r2SCAN meta-GGA gives Zn3CdGe4N8 [P1] an atomic volume of 11.8 Å³ per atom.